inward H diffusion at Al-terminated θ-CuAl2(001), 9.6 hydrogen adatoms per square nanometer (7 per cell), all left on the surface but the most weakly bound, which moves from its best surface site to its best buried site no deeper than 2.15 Å
functional: rev-vdW-DF2
remark: not checked against measurements; the saddle leads to a state with another adatom moved
overall electronic energy barrier (w/o ZPVE): 0.68 eV
ZPE-corrected barrier minus uncorrected barrier: -0.06 eV
pre-exp. factor (300 °C): 7e+12 s⁻¹

N out-diffusion at the Rh(110) surface, 1.6 × 10¹⁴ N atoms/cm², migration from the most favorable site 2.15–4.3 Å deep to the most favorable one no deeper than 2.15 Å
functional: r2SCAN+rVV10 on rescaled rev-vdW-DF2 geometries
remark: run without spin, though it may be magnetic
overall electronic energy barrier (w/o ZPVE): 1.18 eV

β-Si3N4(0001) with 6.0 surface NH2 and 6.0 surface NH species per square nanometre, reaction N-H* + Hf(NEtMe)4 → N-Hf(NEtMe)3* + HNEtMe (first ligand exchange), surface cell area 1.50 nm²
functional: RPBE//r2SCAN+rVV10
remark: r2SCAN+rVV10 missed its lab check on barriers; includes a rearrangement after desorption
overall activation energy, largest rise from any state to a later one, with desorption included: 2.40 eV

C out-diffusion at the Ir(100) surface, 1.7 × 10¹⁴ C atoms/cm², migration from the most favorable site 2.15–4.3 Å deep to the most favorable one no deeper than 2.15 Å
functional: BEEF-vdW on rescaled rev-vdW-DF2 geometries
remark: the real surface reconstructs, unlike this one
overall electronic energy barrier (w/o ZPVE): 1.76 eV

hydroxylated monoclinic HfO2(-111), with 2.3 terminal OH and 2.3 bridging OH per nm², etch step *Hf + *OH + HF(g) + NH3(g) → *Hf-F + H2O(g) + NH3(g) (HF turning OH into H2O, with NH3 as the proton's relay), 1.31 nm² cell
functional: rev-vdW-DF2//r2SCAN+rVV10
remark: not checked against measurements; no saddle was found; the barrier from the intact adsorbed state is unknown
overall energy barrier, desorption included (largest energy rise from any state to any later state): 1.76 eV

α-AlF3(01-12) plus one AlF3 unit, ligand transfer F* + HCOOH → HCOO* + HF, which hands HCOO to the added Al atom (originally bonded to 5 F), surface unit cell of 1.92 nm²
functional: HSE06-D3(BJ)//r2SCAN+rVV10
remark: r2SCAN+rVV10 missed its lab check on barriers; a higher saddle may lie on the way; a lower path may exist; the barrier may be largely the molecule's release from another site; the product has a lower form
overall energy barrier, desorption included (largest energy rise from any state to any later state): 2.52 eV

migration of the N atom deeper into Mo at its (110) surface, θ_N = 1.8 atoms/nm², lowest surface minimum → lowest subsurface minimum ≤ 2.15 Å deep
functional: RPBE on rescaled rev-vdW-DF2 geometries
overall electronic energy barrier (w/o ZPVE): 2.10 eV

migration of the O atom deeper into Cu at its (100) surface, θ_O = 1.7 atoms/nm², lowest surface minimum → lowest subsurface minimum ≤ 2.15 Å deep
functional: RPBE on rescaled rev-vdW-DF2 geometries
overall electronic energy barrier (w/o ZPVE): 2.36 eV

outward diffusion of B at the ferromagnetic Co(0001) surface, 2.1 × 10¹⁴ B atoms/cm², migration from the most favorable site 2.15–4.3 Å deep to the most favorable one no deeper than 2.15 Å
functional: BEEF-vdW on rescaled rev-vdW-DF2 geometries
remark: not checked against measurements; a lower route may have been missed
overall electronic energy barrier (w/o ZPVE): 1.62 eV

outward N diffusion at the Si-terminated (112) surface of tetragonal MoSi2, nitrogen at 1.2 atoms/nm², resurfacing from the most favorable site at most 2.15 Å deep to the most favorable surface site
functional: RPBE on rescaled rev-vdW-DF2 geometries
remark: not checked against measurements
overall electronic energy barrier (w/o ZPVE): 0.33 eV

outward diffusion of C at the Ru/Si-terminated CsCl-type RuSi(110) surface, 1.4 × 10¹⁴ C atoms/cm², migration from the most favorable site 2.15–4.3 Å deep to the most favorable one no deeper than 2.15 Å
functional: RPBE on rescaled rev-vdW-DF2 geometries
remark: not checked against measurements
overall electronic energy barrier (w/o ZPVE): 1.81 eV

Cl-covered Pt(111) (0.9 Cl atoms per nm² on the terrace), etch step *PtCl3 + *Cl → PtCl4(g) (the Pt is an adatom, and takes Cl from the terrace), surface unit cell of 1.07 nm²
functional: rev-vdW-DF2//r2SCAN+rVV10
remark: not checked against measurements; its electronic state is in doubt; the open-shell product is less sure
overall energy barrier, desorption included (largest energy rise from any state to any later state): 4.20 eV